Computed values

clean TiN (100) facet, reaction [C5H8N]* + Ru(tmm)(CO)3 → [C5H8N]Ru(tmm)(CO)2* + CO (Ru(tmm)(CO)3 = tricarbonyl(trimethylenemethane)ruthenium) at a full inhibitor layer of pentanenitrile (bound by BuCN → C5H8N* + ½ H2; 2.8 per nm²), surface cell area 1.78 nm², p = 10 Pa by transition-state theory on rev-vdW-DF2//r²SCAN+rVV10 (remark: not checked against measurements; its electronic state is in doubt; with estimated vibrations) → Arrhenius activation energy for reaction from the adsorbed state (250 °C) 1.90 eV, base-10 logarithm of the unimolecular rate constant from the adsorbed state in s⁻¹ at 250 °C -5.2
OH-terminated amorphous HfO2 (6.7 OH nm⁻²), reaction OctPO3H2* → OctPO3H2 at a full inhibitor layer of octylphosphonic acid (bound by OctPO3H2 + OH* → PC8H17O3* + H* + H2O; 5.0 per nm²), simulation cell cross-section 1.19 nm² by HSE06-D3(BJ)//r²SCAN+rVV10 (remark: r2SCAN+rVV10 missed its lab check on layers' densities and losses; one patch of a glass that a learned potential made) → reaction energy with products at infinite separation 2.42 eV
methyl-terminated amorphous SiO2 with residual OH (2.8 Si-CH3 and 1.4 OH per nm²), a model of SiOCH, reaction O-[C3H9Si]* + Ir(MeCp)(chd) → O-Ir(chd)* + [C3H9Si]MeCp (Ir(MeCp)(chd) = (1,3-cyclohexadiene)(methylcyclopentadienyl)iridium) at a full inhibitor layer of (dimethylamino)trimethylsilane (bound by SiMe3(NMe2) + H* → SiC3H9* + C2H7N; 0.7 per nm²), simulation cell cross-section 1.45 nm² by ωB97M-V//r²SCAN+rVV10 (remark: not checked against measurements; a higher saddle may lie on the way; one patch of a glass that a learned potential made; the slab may have a lower form) → transition-state level, with the zero of energy at the separated reactants 2.80 eV, ETS − EIS, with the adsorbed state as initial state (IS) 3.55 eV
bare W(110), reaction MoF6 → MoF5* + F* at a full inhibitor layer of butanal (bound by butanal → C4H7O* + ½ H2; 4.0 per nm²), 1.48 nm² cell, gas at 10 Pa by transition-state theory on r²SCAN+rVV10 (remark: not checked against measurements; from a constrained structure, not a true saddle; the adsorbed precursor is ionized, so this holds only at about one per cell; the top may be a constrained point on the way into the layer; with estimated vibrations) → log10 of the pre-exponential factor for the reaction from the adsorbed state in s⁻¹ at 400 °C 12.0, base-10 logarithm of the unimolecular rate constant from the adsorbed state in s⁻¹ at 400 °C 10.2
bare Cu(111), reaction RuO4 → RuO4* (between the inhibitors) at a full inhibitor layer of thiophene (bound by thiophene → C4H3S* + ½ H2; 4.7 per nm²), 1.48 nm² cell by r²SCAN+rVV10 (remark: not checked against measurements; the adsorbed precursor is ionized, so this holds only at about one per cell; the inhibitors move aside, over an unknown barrier; the top may be a constrained point on the way into the layer) → ETS − EIS, with the adsorbed state as initial state (IS) 0.40 eV
amorphous Si3N4 with 4.3 NH2 and 4.3 NH per nm², reaction [C6H5O]* + HfCl4 → Cl* + [C6H5O]HfCl3 at a full inhibitor layer of phenol (bound by phenol → C6H5O* + H*; 1.7 per nm²), less one molecule per cell,, 1.16 nm² cell, gas at 10 Pa by transition-state theory on ωB97M-V//r²SCAN+rVV10 (remark: not checked against measurements; an unconfirmed saddle; its edge-sharing tetrahedra may be unusually reactive; one patch of a glass that a learned potential made; the slab has a lower form; with estimated vibrations) → base-10 logarithm of the unimolecular rate constant from the adsorbed state in s⁻¹ at 250 °C -8.8
clean Ru(0001), reaction Ru(tmm)(CO)3 → C7H5O3Ru* + H* (by C-H scission; Ru(tmm)(CO)3 = tricarbonyl(trimethylenemethane)ruthenium) at a full inhibitor layer of butyltrihydroxysilane (bound by Si(nBu)(OH)3 → SiC4H11O3* + ½ H2; 5.1 per nm²), less one molecule per cell,, surface cell area 1.57 nm², p = 10 Pa by transition-state theory on optB88-vdW//r²SCAN+rVV10 (remark: not checked against measurements; an unconfirmed saddle; the reference layer relaxed to a lower form; with estimated vibrations) → Arrhenius activation energy for reaction from the adsorbed state (250 °C) 1.55 eV, base-10 logarithm of the unimolecular rate constant from the adsorbed state in s⁻¹ at 250 °C -2.5, log10(k_rev/s⁻¹) at 250 °C 7.4, log10 of the reactive sticking coefficient at 250 °C -14.4
bare Rh(111), reaction Ru(tmm)(CO)3 → C7H5O3Ru* + H* (by C-H scission; Ru(tmm)(CO)3 = tricarbonyl(trimethylenemethane)ruthenium) at a full inhibitor layer of aniline (bound by aniline → C6H6N* + ½ H2; 3.0 per nm²), 0.99 nm² cell, gas at 10 Pa by transition-state theory on r²SCAN+rVV10 (remark: not checked against measurements; assumes that the H is carried off; r2SCAN+rVV10's magnetism here may be an artefact; with estimated vibrations) → log10 of the net rate per site in s⁻¹ at 150 °C, ignoring competing reactions -14.5, log10 of the net rate per site in s⁻¹ at 250 °C, ignoring competing reactions -12.2, log10 of the net rate per site in s⁻¹ at 350 °C, ignoring competing reactions -10.6